Calculated properties

Compound	System	Method	Remark	Result
α-cristobalite SiO2(101) with a single-silanol surface concentration of 4.9 × 10¹⁴ cm⁻²	reaction O-SiH2(NEt2)* + H2 → O-SiH3* + HNEt2 (co-reactant's ligand exchange; following O-H* + SiH2(NEt2)2 → O-SiH2(NEt2)* + HNEt2; the grafted Si is bonded to one O of the surface), periodic cell with a 1.63 nm² cross section	HSE06-D3(BJ)//r2SCAN+rVV10 with a ωB97M-V cluster correction	not checked against measurements	E_ads before reaction (negative = bound) -0.07 eV; E(separated products) − E(separated reactants) 0.92 eV; reaction energy ΔE from non-interacting reactants to adsorbed products, desorption not included 0.33 eV; E_des of the gas-phase product 0.59 eV
(2×1) Ge(100) with one hydrogen atom chemisorbed on each atom of the surface dimers	etch step (*Ge)2(*GeH)Ge• + HCl(g) → (*Ge)2(*GeH)GeCl + H(g) (the dangling bond taking Cl from HCl), periodic slab with a lateral area of 1.28 nm²	RPBE//r2SCAN+rVV10	not checked against measurements	E_ads of the reactant (negative if bound) 0.11 eV; E(separated products) − E(separated reactants) 1.07 eV; adsorbed product complex energy with respect to the isolated reactants 1.13 eV; desorption energy E_des of the volatile product -0.06 eV
clean Al(111)	reaction CoCp2 → Co(C5H5)* + C5H5* (dissociative adsorption), 1.10 nm² slab cell	rev-vdW-DF2//r2SCAN+rVV10	not checked against measurements	reactant adsorption energy (negative if bound) -0.82 eV; reaction energy from separated reactants to product -1.76 eV; reaction energy ΔE, separated reactants → product, at the most favorable site found -2.40 eV
F-covered amorphous Al2O3 (7.2 F atoms/nm²)	ligand transfer F* + B(CH3)3 → CH3* + BF(CH3)2, which hands CH3 to a top Al atom (originally bonded to 2 O and 2 F), lateral cell area of 1.11 nm²	r2SCAN+rVV10	not checked against measurements; one patch of a glass that a learned potential made; the surface is metastable, as it has a lower form	reactant adsorption energy before reaction (negative means binding) -0.48 eV; E_rxn, isolated reactants to isolated products 0.26 eV; final-state energy before desorption, relative to the separated reactants -0.01 eV; desorption energy of the volatile product 0.27 eV
hydroxylated ZrO2(001) of the monoclinic phase, with 7.5 bridging OH groups per nm²	reaction O-TiCl3* + H2O → O-TiCl2(OH)* + HCl (co-reactant's ligand exchange; following O-H* + TiCl4 → O-TiCl3* + HCl; the grafted Ti is bonded to two O and one OH of the surface), periodic cell with a 1.07 nm² cross section	r2SCAN+rVV10	not checked against measurements	E_ads before reaction (negative = bound) -1.31 eV; E(separated products) − E(separated reactants) 0.35 eV; ΔE from infinitely separated reactants to infinitely separated products for the best of the sites tested -0.07 eV; reaction energy ΔE from non-interacting reactants to adsorbed products, desorption not included -0.32 eV; E_des of the gas-phase product 0.67 eV
β-phase Si3N4 (0001) surface functionalized with OH at 6.0 groups/nm² and NH at 6.0 groups/nm²	etch step (*N)2Si(OH)2 + H2O(g) → (*N)Si(OH)3 + *NH (H2O breaking the Si-N back bond; once the site has reacted with 1 H2O; the site also has a dative bond to *NH2), periodic slab with a lateral area of 1.50 nm²	HSE06-D3(BJ)//r2SCAN+rVV10 with a CCSD(T) cluster correction	not checked against measurements; the surface is metastable, as it has a lower form	E_ads of the reactant (negative if bound) -0.69 eV
Si(110):H (1 H per top Si)	etch step (*Si)(*SiH)2Si• + SF6(g) → (*Si)(*SiH)2SiF + SF5(g) (the dangling bond taking F from SF6), periodic slab with a lateral area of 1.25 nm²	r2SCAN+rVV10	not checked against measurements	E_ads of the reactant (negative if bound) -0.18 eV; E(separated products) − E(separated reactants) -1.52 eV; adsorbed product complex energy with respect to the isolated reactants -1.80 eV; desorption energy E_des of the volatile product 0.28 eV
fluorinated m-HfO2(-111) with 18.3 F/nm²	ligand transfer F* + AlCl2(CH3) → Cl* + AlFCl(CH3), which hands Cl to a top Hf atom (originally bonded to 5 F and 3 O), lateral cell area of 1.31 nm²	RPBE//r2SCAN+rVV10	not checked against measurements; the starting site has a lower form; the surface is metastable, as it has a lower form	reactant adsorption energy before reaction (negative means binding) 0.05 eV; energy of the separated products relative to the separated reactants, in the most stable surface configuration found 0.33 eV
H-covered GaN(0001)-(2×2) surface with N adatoms	reaction Ga(CH3)3(g) + H* → Ga(CH3)2* + CH4(g) (exchange with a surface group; the molecule's C atom bonds to the surface group's H atom, and the rest of the molecule stays on the surface) at a surface N adatom, 1.05 nm² slab cell	r2SCAN+rVV10	not checked against measurements	reactant adsorption energy (negative if bound) -0.60 eV